DFT results

Au1 Cu1 In4 (P4/mmm, #123) by DFT-PBEsol → bulk modulus K 70 GPa
Hf3 Si5 (P-62m, #189) by MACE-MPA-0 (machine-learned potential) → bulk modulus K 132 GPa
Mo1 Pd2 Ta1 (Cmmm, #65) by PET-OMAD-S (machine-learned potential) → bulk modulus K 248 GPa
Co1 H6 Y1 (R-3m, #166) by DFT-PBEsol → bulk modulus K 89 GPa
Cd2 Mg1 Te4 Zn1 (R3m, #160) by SevenNet-l3i5+D3(BJ) (machine-learned potential) → bulk modulus K 40 GPa
As2 Ga3 S3 Sb1 Zn3 (Cm, #8) by DFT-PBEsol → bulk modulus K 67 GPa
C1 Li1 Tl1 (F-43m, #216) by PET-OMat-S (machine-learned potential) → bulk modulus K 71 GPa
Hf2SiS6 (P-31m) by PET-MAD-S 1.6+D3(BJ) (machine-learned potential) → bulk modulus K 32 GPa
MnSi2 (P6222) by DFT-PBEsol → bulk modulus K 207 GPa
KPtO6I (P312) by DFT-PBEsol → bulk modulus K 57 GPa
Ni1 W1 Zr2 (P4/mmm, #123) by hybrid DFT (HSE06) → bulk modulus K 152 GPa
Bi1 Lu1 O4 (C2/c, #15) by SevenNet-l3i5 (machine-learned potential) → bulk modulus K 114 GPa
Ge1 Ir1 W1 (F-43m, #216) by hybrid DFT (HSE06) → bulk modulus K 242 GPa
In2 Si1 Zr1 (I4/mmm, #139) by hybrid DFT (HSE06) → bulk modulus K 97 GPa
I6 K1 Rb3 Tl2 (C2, #5) by DFT-PBEsol → bulk modulus K 13 GPa
HgIn4As4S (R3m) by SevenNet-0+D3(BJ) (machine-learned potential) → bulk modulus K 51 GPa
Hf1 Zn7 (Fm-3m, #225) by PET-OMat-S (machine-learned potential) → bulk modulus K 75 GPa
C1 Cu1 Rh2 Y1 (P4/mmm, #123) by PET-OMat-S (machine-learned potential) → bulk modulus K 166 GPa
Cd1 Pt3 (P4/mmm, #123) by BEEF-vdW → bulk modulus K 167 GPa
Mg1 O6 Se1 Sn1 (P312, #149) by DFT-PBEsol → bulk modulus K 122 GPa
Al1 As4 Ga5 N2 (P3m1, #156) by DFT-PBEsol → bulk modulus K 83 GPa
N2 Sr1 Zr1 (R-3m, #166) by DFT-PBEsol → bulk modulus K 163 GPa
Ba4 Se1 Te3 (Pmmm, #47) by DFT-PBEsol → bulk modulus K 34 GPa
Cd1 Cl6 Rb1 Sb1 (P312, #149) by PET-OMat-S+D3(BJ) (machine-learned potential) → bulk modulus K 15 GPa
Cd3 Hg1 Se6 Zn2 (Cm, #8) by DFT-PBEsol → bulk modulus K 55 GPa
Cs1 F5 K2 Rb2 (C2/m, #12) by PET-MAD-S 1.6+D3(BJ) (machine-learned potential) → bulk modulus K 33 GPa
Zr2ZnN (R-3m) by DFT-PBEsol → bulk modulus K 136 GPa
Al1 Cd1 Li1 S3 (Cm, #8) by SevenNet-0 (machine-learned potential) → bulk modulus K 40 GPa
Cu2 In1 Sb1 (R-3m, #166) by DFT-PBEsol → bulk modulus K 74 GPa
Ir1 Ni1 Pt2 (Pmmm, #47) by DFT (r2SCAN) (remark: doubtful) → bulk modulus K 264 GPa
Ag1 Cu1 Sc1 Y1 (F-43m, #216) by PET-OMat-S (machine-learned potential) → bulk modulus K 72 GPa
Al7 Pd5 (I4mm, #107) by SevenNet-l3i5 (machine-learned potential) → bulk modulus K 123 GPa